Calculated properties

Within r2SCAN ΔSCF on r2SCAN+rVV10 geometries, a Zn atom (bonded to 2 C, and to O of the surface) of intact adsorbed ZnMe2 on hydroxylated α-Al2O3(0001) surface with 15.3 bridging OH groups per nm² (surface coverage 0.73 nm⁻²) (remark: not checked against measurements) is found to have a core-level Zn 2p3/2 binding-energy shift (relative to Zn bonded to 2 C in gaseous ZnMe2) of -2.46 eV, an initial-state part of the Zn 2p3/2 shift (relative to Zn bonded to 2 C in gaseous ZnMe2) of -1.48 eV and a final-state (screening) part of the Zn 2p3/2 shift (relative to Zn bonded to 2 C in gaseous ZnMe2) of -0.98 eV.
Within DFT-LDA, h-BN-like ZnO with 50% Cd substitution on the cation sublattice, layers constrained to be planar (fully relaxed, single Zn24Cd24O48 SQS) (remark: the same calculation in HSE06 missed its lab check) is found to have a computed energy gap (counting any defect levels) of 0.16 eV.
Within r2SCAN+rVV10, Sc-doped monoclinic Hf0.5Zr0.5O2 (P21/c) with 6.25% of cation sites doped, charge-compensating O vacancies on 1.56% of O sites and uncompensated O vacancies on a further 1.56% (fully relaxed, single Hf15Zr15Sc2O62 SQS) is found to have an O effective coordination number of 3.4 and an average bond length of O of 2.130 Å.
a free-standing (001) slab of monoclinic (P21/c) HfO2 with 6 cation layers (2×1 cell, bare, doped with 1 Si for Hf per 53 Å² cell, dopants in the second cation layer) was studied in r2SCAN+rVV10 (remark: not checked against measurements; the k-mesh can miss a band edge), where its ionization energy of the surface near the dopants equals 7.18 eV, its ionization energy I of the face farther from the dopants equals 7.41 eV, its electron affinity (EA) at the face closest to the dopants equals 2.99 eV, its EEA at the face opposite the dopant side equals 3.22 eV and its computed energy gap (counting any surface states) equals 4.20 eV.
CH2C(ads) → CH2(ads) + C(ads) on Si-terminated CoSi2(111) was studied in harmonic transition-state theory on optB88-vdW//rev-vdW-DF2 (remark: the same calculation in rev-vdW-DF2 missed its lab check on barriers; the surface itself rearranges), where its log10 of the forward rate coefficient in s⁻¹ at 200 °C equals -3.3, its log10 of the forward rate coefficient in s⁻¹ at 300 °C equals -0.6, its log10 of the forward rate coefficient in s⁻¹ at 400 °C equals 1.3 and its log10(k_rev/s⁻¹) at 300 °C, per site at unit coverages equals 7.3.
Within one-shot HSE06 on r2SCAN+rVV10 orbitals and geometries, a Pca2_1 Hf0.5Zr0.5O2 (001) slab in vacuum (6 cation layers) (polar axis c, Hf and Zr in alternate planes, at -3% biaxial strain, with 1 × (OH⁻ added on the positive face and H⁺ added on the negative face) per 25 Å² cell) (remark: not checked against measurements; rough, as the bare film leaves this phase) is found to have a reaction energy relative to the bare film per pair of charges added to the surfaces, with uptake of H2O (negative if favorable) of -0.268 eV.
Zinc incorporated on the yttrium sublattice in YAG (YAG) in No. 230 was studied in DD-RSH-CAM, where its r_min(Zn–O), charge state q = +3 equals 1.98 Å, its off-centre displacement of the Zn atom at charge +3 equals 0.74 Å, its r_min(Zn–O), charge state q = +2 equals 2.00 Å, its off-centre displacement of the Zn atom at charge +2 equals 0.64 Å, its r_min(Zn–O), charge state q = +1 equals 2.01 Å and its off-centre displacement of the Zn atom at charge +1 equals 0.67 Å.
the reaction SiBrI3* → SiI3* + Br* on Si-terminated C54-TiSi2(111) was studied in RPBE//rev-vdW-DF2 (remark: only an estimate, as no saddle converged), where its transition-state energy referenced to the vapour-phase reactant equals 0.52 eV.
Within ωB97M-V//ωB97X-D3(BJ), the gas-phase electron–AlCl(NiPr2) collision process yielding the Al(NiPr2)⁺ fragment ion, a neutral Cl atom and 2 free electrons (remark: not checked against measurements) is found to have a thermodynamic threshold (T = 0 K) of 10.66 eV.
Within ωB97M-V//ωB97X-D3(BJ), gaseous WF2Cl3⁺ (cation of: trichlorodifluorotungsten) is found to have a ground-state multiplicity of 1.
GaIr5Mg2B2 in No. 127 (relaxed using the r2SCAN functional) was studied in HSE06 hybrid DFT, where its average carrier speed at the Fermi level equals 8.60 ×10⁵ m/s.
(2,4-dimethylpentadienyl)(ethylcyclopentadienyl)ruthenium adsorbed on a full inhibitor layer of acetic acid (bound by AcOH → C2H3O2* + ½ H2; 5.6 per nm²), less one molecule per cell, on clean TiN(100) (A = 1.78 nm² per cell) was studied in transition-state theory on optB88-vdW//r2SCAN+rVV10 (remark: not checked against measurements; with estimated vibrations), where its Arrhenius activation energy of molecular desorption at 250 °C equals 1.34 eV, its log10 of the molecular desorption rate constant in s⁻¹ at 150 °C equals 2.9, its log10 of the molecular desorption rate constant in s⁻¹ at 250 °C equals 6.0 and its log10 of the molecular desorption rate constant in s⁻¹ at 350 °C equals 8.1.
The vacancy-mediated Al self-diffusion jump in niobium trialuminide in No. 139 (initial site Al 2b, final site Al 4d, hop distance 2.88 Å, jump vector [-0.5, 0, -0.25] in crystal coordinates, Strukturbericht D0_22) was studied in r2SCAN + a wind-force scattering model (remark: this method missed its lab check; the scattering model may not suit this case; may be far off, as the crystal has few carriers; the calculated sign isn't robust; its sign is often wrong in transition metals), where its electron-wind coefficient K = Z*_wind ρ for current along the jump (negative for a push along the electron flow) equals -29 uOhm cm, its electron-wind coefficient K = Z*_wind ρ for current along c (negative for a push along the electron flow) equals -17 uOhm cm and its electron-wind coefficient K, wind effective charge times resistivity, for current perpendicular to c (negative for a force along the electron flow) equals -45 uOhm cm.
An O atom (bonded to 1 In and 2 Ga; 2.24 Å from the defect) at an O vacancy (charge 0; the missing O was bonded to 1 In, 2 Ga and 1 Zn; nearest metals In at 1.2 Å, Ga at 1.7 Å, Ga at 2.3 Å, Zn at 2.6 Å and In at 3.6 Å) in amorphous phase of InGaZnO4 (270 K/ps quench) was studied in LAK on r2SCAN geometries (remark: such values missed their lab check; a learned potential made the glass), where its C_Q (e²qQ/h) of ¹⁷O equals 4.98 MHz.
Within ωB97X-D3(BJ), the reactant complex of the gas-phase abstraction MoH2Cp2 + Cl → MoHCp2 + HCl (doublet state) is found to have a ΔS with respect to the free reactants at 298 K and 1 bar of -110.7 J/(mol K), a r(Mo–Cl) for the extra bond linking the two reactants of 2.97 Å, a MBO of the extra Mo–Cl bond between the two reactants of 0.54, a sum of Hirshfeld charges on the atoms of the first reactant of 0.49 e and a fragment spin population of reactant 1 of 0.78.
Within DD-RSH-CAM, chlorine incorporated on the tellurium sublattice in rhombohedral antimony telluride (at the 3a Wyckoff position with 6 Sb nearest neighbours, average distance 3.17 Å) is found to have a r_min(Cl–Sb), charge state q = +1 of 3.19 Å and an off-centre displacement of the Cl atom at charge +1 of 0.02 Å.
Within LAK on r2SCAN geometries, an In atom (bonded to 4 O; to 5 O without the defect; 2.46 Å from the defect) at an O vacancy holding one H (charge -1; as H on metal; the missing O was bonded to 3 In and 1 Zn; nearest metals In at 1.7 Å, In at 2.1 Å, In at 2.5 Å, In at 2.7 Å and Zn at 3.7 Å) in a-InGaZnO (In:Ga:Zn = 3:1:2) (remark: such values missed their lab check, which had only other elements; a learned potential made the glass; it may ionize in a larger cell; metals trap two of the electrons, and in HSE06 such forms are almost never as stable as charge +1) is found to have a ¹¹⁵In nuclear quadrupole coupling constant (C_Q) of -290 MHz.
NH3* + F* → NH2* + HF* over Ir(111) at an F precoverage of 7.8 per nm² (in-plane cell area 1.03 nm²) was studied in harmonic transition-state theory on rev-vdW-DF2 (remark: this method missed its lab check on clean surfaces' barriers; a lower path, on which other bonds change too, may exist; may be too fast, as any rise to the separated fragments isn't counted), where its log10 of the forward reaction rate per site in s⁻¹ at unit coverages and 200 °C equals -4.4, its log10 of the forward reaction rate per site in s⁻¹ at unit coverages and 300 °C equals -1.2 and its log10 of the forward reaction rate per site in s⁻¹ at unit coverages and 400 °C equals 1.0.
Within r2SCAN+rVV10, the (10-10) 180° domain wall in wurtzite Al0.583Y0.417N (zigzag IDB*, single disorder realization, 216 sites) is found to have a single-domain lattice constant a of 3.410 Å and a single-domain lattice parameter c of 5.195 Å.
Within ωB97M-V/C-PCM//B3LYP-D4, the aqueous reaction of H3PO4 with Si(NH2)2(OH)–N(SiH3)2 (a molecular model of silicon nitride) to cleave the Si–N linkage (with 3 extra explicit water molecules and 1 M etchant, via an associative route) (remark: this method missed its lab check; the change with temperature is unreliable; probably overstates the barrier, as another protonated group would leave first; ωB97M-V's Si-N barriers are far below those from measured etch rates) is found to have a common logarithm of the transition-state theory (TST) rate per bond per second in 1 molar etchant at 80 °C of 5.4 and a common logarithm of the transition-state theory (TST) rate per bond per second in 1 molar etchant at 160 °C of 6.8.
ZrO2 (polar orthorhombic Pca2₁) doped with Ca on 3.12% of the cation sublattice and charge-balanced by vacancies on 1.56% of O sites (in-plane lattice fixed to the polar phase's (001) plane at +2% biaxial strain, most stable orientation of this phase, one Zr31CaO63 special quasirandom structure) was studied in r2SCAN+rVV10 (remark: not checked against measurements), where its short lattice constant of the pseudocubic cell equals 5.007 Å, its intermediate-length cell edge in the pseudocubic setting equals 5.166 Å and its largest of the three pseudocubic cell lengths equals 5.378 Å.
Within rev-vdW-DF2, SiBrCH3/Mo3Si(110) (Si-terminated) (remark: this method missed its lab check; some starts fell apart, so it may be short-lived) is found to have a formation energy referenced to gas-phase CH4, SiH4, HBr and H2 of -1.71 eV.
Within r2SCAN meta-GGA, an O atom (bonded to 3 Ga; 3.26 Å from the defect) at an O vacancy (charge 0; the missing O was bonded to 1 In and 2 Ga; nearest metals In at 1.5 Å, Ga at 1.8 Å, Ga at 2.5 Å, Ga at 3.4 Å and Ga at 3.7 Å) in amorphous ternary oxide containing indium and gallium in a mole ratio of 1 to 5 (remark: such values missed their lab check; a learned potential made the glass) is found to have a C_Q (e²qQ/h) of ¹⁷O of 4.89 MHz and an asymmetry parameter η of the electric field gradient tensor of 0.52.
Within r2SCAN+rVV10//rev-vdW-DF2, the reaction CH3OH* → CH3O* + H* on Al/Sc-terminated Al3Sc(111) (remark: not checked against measurements) is found to have a reaction energy at infinite separation of the adsorbed species of -1.37 eV.
Si-doped GaAs (F-43m, 8.1×10²⁰ cm⁻³, 3.7% of Ga sites substituted) (periodic dopants in the neutral charge state, lattice vectors of the r2SCAN-relaxed undoped host, spin-orbit effects omitted) was studied in HSE06 on r2SCAN geometries (remark: not checked against measurements), where its Fermi level position above the conduction band edge of the undoped host in the rigid-band approximation (RBA) at the same electron count equals 0.765 eV and its Fermi-level density of states N(EF) for the same number of electrons in rigid host bands equals 5.6e+21 per eV per cm³.
nickel diantimonide in No. 58 (r²SCAN geometry, c < a < b setting) was studied in LAK, where its average carrier speed at the Fermi level equals 7.08 ×10⁵ m/s.
C11b MoSi2(110) with a flat, clean surface (142 Å² surface cell) was studied in r2SCAN meta-GGA (remark: not checked against measurements), where its share of surface-reflected electrons that conserve k∥ equals 1 and its fraction of electron reflection that is interband equals 0.00.
Within r2SCAN+rVV10, bis(ethylcyclopentadienyl)ruthenium adsorbed on a full inhibitor layer of hexafluoroacetylacetone (enol) (bound by Hhfac → C5HO2F6* + ½ H2; 2.7 per nm²), less one molecule per cell, on clean Cu(111) (A = 1.48 nm² per cell) (remark: not checked against measurements; the inhibitors move aside, over an unknown barrier) is found to have a ΔE_ads for the molecularly adsorbed state (negative = stable) of -1.43 eV.
single Mn atom on freestanding 1H-WSe2 monolayer with one Se vacancy in the top Se layer was studied in rev-vdW-DF2 on r2SCAN+rVV10 geometries (remark: the same calculation in r2SCAN+rVV10 missed its lab check), where its E_ads at the most favorable site, referenced to the isolated atom, positive for binding equals 3.26 eV, its ΔETS for atom permeation, referenced to the gas-phase atom equals -0.47 eV, its energy of the most strongly bound site measured from the adatom state on the pristine sheet equals -2.90 eV and its energy relative to an adatom on the pristine sheet at the transition state for passing through equals -0.11 eV.
Within r2SCAN+rVV10//rev-vdW-DF2, MoO2I(ads) → MoOI(ads) + O(ads) on Mo(110) at an O precoverage of 6.2 nm⁻² (in-plane cell area 1.12 nm²) (remark: this method puts whole depositions too far uphill; the layer rearranges into a higher form than its reference, and a lower one may exist) is found to have a reaction energy at infinite separation of the adsorbed species of -0.86 eV.
Within LC-ωPBE-D3(BJ)/SMD//B3LYP-D4 with no outer waters, the aqueous conversion of [Ti(C4H3O6)(OH)3(H2O)]²⁻ (distorted octahedral, singlet, ligand bound by 1 alcohol O and 1 carboxyl O, protonated at alcohol O) to [Ti(C4H3O6)(OH)3]²⁻ (octahedral, singlet, ligand bound by 1 alcohol O and 2 carboxyl O, protonated at alcohol O) (balanced by liquid water; ligand, in any protonation state: L-tartrate) (remark: not checked against measurements) is found to have a standard Gibbs free energy change at 25 °C of -17.4 kJ mol⁻¹.
Within r2SCAN on HSE06 geometries, interstitial N in diamond cubic Si in Fd-3m (charge 0, spin 1/2, about Cs symmetry, nucleus: N with 3 Si at 1.73 to 1.78 Å, part of the defect, 1.73 Å from the atom with the most spin) is found to have an e²Qq/h (¹⁴N) of -2.39 MHz and a site spin magnetisation (Voronoi-cell integration) of 0.022 electrons.